DFT results

* Ta3WMo2 (100) surface (Cmmm), 6.9 Å slab: HSEsol+SOC (remark: doubtful: it includes the strain energy of another functional's geometry) surface energy γ 3.22 J/m²
* c-boron arsenide (110) surface, 16.9 Å slab: LAK ionization potential (IP) 5.35 eV
* Rb2NiSb2 (Cmcm), (100) surface, 14.7 Å film: HISS+SOC calculated direct gap E_g,dir 1.254 eV
* PtAuAg2 (R-3m): MACE-MPA-0 (machine-learned potential) average volume per atom 17.1 Å^3/atom
* Y5CuTe4 (I4/m): PET-OMat-S (machine-learned potential) VRH shear modulus G 26.20 GPa, Young's modulus (Voigt–Reuss–Hill average) 67.69 GPa, C11 104.3 GPa, C12 31.52 GPa, C13 19.64 GPa, C33 138.3 GPa
* Bi5SbSe3Te6 (Cm): PET-OMAD-S+D3(BJ) (machine-learned potential) (remark: without LO-TO splitting) highest Γ-point phonon frequency 158 cm^-1
* YCoSb2 (P4/nmm): GGA-PBEsol density of states within about 0.4 eV of the Fermi energy 0.593 states/eV per atom, spin polarisation of the electronic states near the Fermi level -3.08 %, largest on-site spin moment 0.769 Bohr magnetons
* MgCd2Se2Te (11-20) surface (P3m1), 8.7 Å slab: HSEsol ionization potential (IP) 6.18 eV
* HfTa5C6 (P-3m1), neutral Hf vacancy, 48-atom cell: r²SCAN average displacement of first-nearest-neighbor atoms away from the defect site 0.062 angstrom, largest host-atom relaxation distance 0.082 angstrom
* BaIn2Te4 (101) surface (P4/nbm), 13.6 Å slab: r²SCAN electron affinity 4.09 eV
* AgSnBi (R-3m): r²SCAN density of states within about 0.4 eV of the Fermi energy 0.272 states/eV per atom
* tungsten dinitride (Fd-3m), Mo atom occupying a W lattice site, 1 in every 8 substituted: GGA-PBEsol substitution energy E_sub 0.53 eV
* In4GaAl2As7 (R3m), neutral vacant Al site (site 2 of 2), 42-atom supercell: r2SCAN+D3(BJ)-ATM (remark: doubtful) total spin magnetic moment of the cell 0.111 Bohr magnetons, largest on-site spin moment 0.017 Bohr magnetons
* ZrTa2NbN4 (11-20) surface (P-6m2), 7.5 Å slab: r2SCAN+D3(BJ) density of states within about 0.2 eV of the Fermi energy 0.545 states/eV per atom
* SnGeTe3S (P1): GGA-PBEsol (remark: doubtful: the cell and its end members may not have kept one structure) mixing energy relative to SnGeS4 and SnGeTe4 in the I-4 structure 3.955 meV per atom
* titanium monosilicide (010) surface (Cmcm), 18.6 Å slab: r²SCAN surface energy γ 2.05 J/m²